Simulation summary

With HSE06+SOC, we obtain for valence-band holes in Rh5Sc2SiB2 [P4/mbm] a Seebeck coefficient at 900 K (doping 1e+18 per cm³) of -25 μV/K, a Seebeck coefficient at 900 K (doping 1e+19 per cm³) of -25 μV/K, a Seebeck coefficient at 900 K (doping 1e+20 per cm³) of -26 μV/K and a Seebeck coefficient at 900 K (doping 1e+21 per cm³) of -32 μV/K.
Calculations on valence-band holes in MoCu2O4 [Fd-3m] with HSE06+SOC yield a Seebeck coefficient at 900 K (doping 1e+18 per cm³) of 899 μV/K, a Seebeck coefficient at 900 K (doping 1e+19 per cm³) of 700 μV/K, a Seebeck coefficient at 900 K (doping 1e+20 per cm³) of 502 μV/K and a Seebeck coefficient at 900 K (doping 1e+21 per cm³) of 306 μV/K.
Calculations on holes in C6H4BrCu2N5 [Cc] with r2SCAN+SOC (remark: The undoped crystal's own electrons and holes change the coefficient by 10 μV/K or more up to 10¹⁸ per cm³ at 900 K, and the second set's often at heavier doping and lower temperature too. Those values hang on the gap, and on giving electrons and holes the same relaxation time. r2SCAN usually makes a gap too narrow. HSE06 gives these bands a gap of 2.37 eV; The holes are so heavy that they may hop rather than move in bands, which the calculation assumes) yield a Seebeck coefficient at 900 K (doping 1e+18 per cm³) of 484 μV/K, a Seebeck coefficient at 900 K (doping 1e+19 per cm³) of 590 μV/K, a Seebeck coefficient at 900 K (doping 1e+20 per cm³) of 398 μV/K and a Seebeck coefficient at 900 K (doping 1e+21 per cm³) of 204 μV/K.
Calculations on n-type conduction in SrGeOSe2 [P2_12_12_1] with HSE06+SOC yield a Seebeck coefficient at 900 K (doping 1e+18 per cm³) of -507 μV/K, a Seebeck coefficient at 900 K (doping 1e+19 per cm³) of -312 μV/K, a Seebeck coefficient at 900 K (doping 1e+20 per cm³) of -147 μV/K and a Seebeck coefficient at 900 K (doping 1e+21 per cm³) of -82 μV/K.
With HSE06+SOC, we obtain for n-type conduction in Bi2Sr4O [P2_1/m] a Seebeck coefficient at 900 K (doping 1e+18 per cm³) of -111 μV/K, a Seebeck coefficient at 900 K (doping 1e+19 per cm³) of -148 μV/K and a Seebeck coefficient at 900 K (doping 1e+20 per cm³) of -97 μV/K.
With HSE06+SOC, we obtain for n-type conduction in BaInBF6 [P1] a Seebeck coefficient at 900 K (doping 1e+18 per cm³) of -627 μV/K, a Seebeck coefficient at 900 K (doping 1e+19 per cm³) of -429 μV/K, a Seebeck coefficient at 900 K (doping 1e+20 per cm³) of -240 μV/K and a Seebeck coefficient at 900 K (doping 1e+21 per cm³) of -104 μV/K.
With r2SCAN+SOC, we obtain for valence-band holes in ScCuSrSeS2 [Cmcm] (remark: The undoped crystal's own electrons and holes change the coefficient by 10 μV/K or more up to 10¹⁸ per cm³ at 900 K, and the second set's often at heavier doping and lower temperature too. Those values hang on the gap, and on giving electrons and holes the same relaxation time. r2SCAN usually makes a gap too narrow. HSE06 gives these bands a gap of 1.68 eV) a Seebeck coefficient at 900 K (doping 1e+18 per cm³) of 606 μV/K, a Seebeck coefficient at 900 K (doping 1e+19 per cm³) of 495 μV/K, a Seebeck coefficient at 900 K (doping 1e+20 per cm³) of 302 μV/K and a Seebeck coefficient at 900 K (doping 1e+21 per cm³) of 125 μV/K.
With r2SCAN+SOC, we obtain for valence-band holes in RbCdCO3F [P-6m2] (remark: The holes are so heavy that they may hop rather than move in bands, which the calculation assumes) a Seebeck coefficient at 900 K (doping 1e+18 per cm³) of 876 μV/K, a Seebeck coefficient at 900 K (doping 1e+19 per cm³) of 678 μV/K, a Seebeck coefficient at 900 K (doping 1e+20 per cm³) of 480 μV/K and a Seebeck coefficient at 900 K (doping 1e+21 per cm³) of 280 μV/K.
With r2SCAN+SOC, we obtain for n-type conduction in Ga2BaB2O7 [Cmcm] a Seebeck coefficient at 900 K (doping 1e+18 per cm³) of -532 μV/K, a Seebeck coefficient at 900 K (doping 1e+19 per cm³) of -336 μV/K and a Seebeck coefficient at 900 K (doping 1e+20 per cm³) of -155 μV/K.
Calculations on n-type conduction in C4H6N11NaO2 [C2/c] with HSE06+SOC yield a Seebeck coefficient at 900 K (doping 1e+18 per cm³) of -772 μV/K, a Seebeck coefficient at 900 K (doping 1e+19 per cm³) of -574 μV/K, a Seebeck coefficient at 900 K (doping 1e+20 per cm³) of -375 μV/K and a Seebeck coefficient at 900 K (doping 1e+21 per cm³) of -173 μV/K.
With r2SCAN+SOC, we obtain for valence-band holes in Al6Sr4O12Te [I-43m] (remark: The holes are so heavy that they may hop rather than move in bands, which the calculation assumes) a Seebeck coefficient at 900 K (doping 1e+18 per cm³) of 784 μV/K, a Seebeck coefficient at 900 K (doping 1e+19 per cm³) of 586 μV/K, a Seebeck coefficient at 900 K (doping 1e+20 per cm³) of 387 μV/K and a Seebeck coefficient at 900 K (doping 1e+21 per cm³) of 180 μV/K.
With HSE06+SOC, we obtain for valence-band holes in SnIn2ZnAs4 [I-42m] a Seebeck coefficient at 900 K (doping 1e+18 per cm³) of 106 μV/K, a Seebeck coefficient at 900 K (doping 1e+19 per cm³) of 408 μV/K, a Seebeck coefficient at 900 K (doping 1e+20 per cm³) of 237 μV/K and a Seebeck coefficient at 900 K (doping 1e+21 per cm³) of 102 μV/K.